## amorphous InGaZnO4, O atom (neighbours Ga at 1.85 Å (which has 4 O), In at 2.19 Å (6 O), In at 2.23 Å (6 O), In at 2.63 Å (6 O); 3.93 Å from the defect) at an O vacancy (charge +2; the missing O was bonded to 2 Ga and 1 Zn; nearest metals Ga at 2.3 Å, Zn at 2.4 Å, Ga at 2.4 Å, Ga at 3.1 Å and In at 3.5 Å), 1 eV broadening, energy scale calibrated to ZnO's measured peak
r²SCAN with a full core hole results
remark: not checked against measurements; a learned potential made the glass
O K-edge absorption intensity at the top of peak 1 of 5 (as a cross section): 1.23 Mb
O K-edge XAS intensity at the top of peak 2 of 5 (as a cross section): 0.78 Mb
maximum cross-section of the 3rd of 5 peaks in the O K-edge absorption spectrum: 0.81 Mb
O K-edge absorption cross section at the 4th of 5 peaks: 0.48 Mb
O K-edge absorption cross section at the 5th of 5 peaks: 0.37 Mb